Computed values

pristine TiN (100) facet, surface Ti atom (bonded to 4 N, and to N of the adsorbate; 0.2 Å below the adsorbate-free surface's top heavy atom; one of 2 alike) beside adsorbed atomic N, coverage = 0.86/nm2
functional: r2SCAN ΔSCF on r2SCAN+rVV10 geometries
remark: its lab check passed, but had no case like this; a bond of the surface opens
ΔBE(Ti 2p3/2) vs. the substrate peak: -0.08 eV
initial-state component of the Ti 2p3/2 binding energy shift with respect to the substrate line: -0.04 eV
final-state (screening) contribution to the Ti 2p3/2 binding energy shift from the substrate line: -0.04 eV

TiH(N(CH3)2)2Cl adsorbed on Al-terminated Al3Ti(110)
functional: rev-vdW-DF2
net QTAIM charge on the adsorbate: -1.66 e
Δφ on adsorption at 1.4 nm² per adsorbate: -0.52 eV
maximum harmonic vibrational wavenumber of the adsorbate: 3023 cm-1

bare Cu(111) surface, reaction nPrCOOH → C4H7O2* + H* (by O-H scission; nPrCOOH = butanoic acid), lateral cell area: 0.88 nm²
functional: optB88-vdW//r2SCAN+rVV10
remark: r2SCAN+rVV10 missed its lab check on barriers
activation barrier from the adsorbed state: 0.75 eV
apparent barrier (transition state vs. separated reactants): 0.06 eV

β-Si3N4, native N interstitial (N_i), charge 0, spin 1/2, about Cs symmetry, nucleus: N with 1 N at 1.31 Å and 2 Si at 1.70 to 1.75 Å, part of the defect, 1.31 Å from the atom with the most spin
functional: DD-PBE0 on HSE06 geometries
remark: the sign means little, as η is near 1
C_Q(¹⁴N): 2.85 MHz

InGaZnO4 in the amorphous phase, O atom (bonded to 1 In, 1 Ga and 1 Zn at 1.83 to 2.18 Å), melt-quench model no. 4, without defects
functional: HSE06 on r2SCAN geometries
remark: such values missed their lab check; a learned potential made the glass
NQCC C_Q for ¹⁷O: 5.50 MHz

a single Ir adatom on Rh(110)
functional: DFT-PBEsol
remark: functionals disagree on its spin
shortest distance to an Rh atom at the transition state of the lowest-barrier hop: 2.37 Å
elevation above the unadsorbed surface's outermost atom at the activated state of the easiest hop: 1.10 Å
Bader charge at the transition state of the lowest-barrier hop: -0.17 e
magnitude of the adatom's Hirshfeld magnetic moment (spin only) at the easiest hop's transition state: 0.00 μ_B

the gas-phase dissociation Si(NH2)(NMe2) → Si(NH2) + NMe2
functional: r2SCAN-D4//ωB97X-D3(BJ)
remark: not checked against measurements
bond strength (BDE, 0 K): 3.48 eV

Mo3Al (Pm-3n), free-standing 0.75 nm thick (111) film, 11 atomic layers, both faces Al-terminated, 300 K, current along [1-21]
functional: PBEsol on rescaled r2SCAN geometries
remark: not checked against measurements
ballistic conductance per width G/W at -0.2 eV relative to the Fermi level: 2.45 G₀/nm
ballistic conductance per width G/W at -0.1 eV relative to the Fermi level: 2.07 G₀/nm
ballistic conductance per width G/W at +0.1 eV relative to the Fermi level: 3.41 G₀/nm
ballistic conductance per width G/W at +0.2 eV relative to the Fermi level: 2.70 G₀/nm